[PET-OMat-S (machine-learned potential)] Ga3AlN4 (R-3m), +1.5% biaxial strain in the (0001) plane: volume per atom = 9.7 Å³ per atom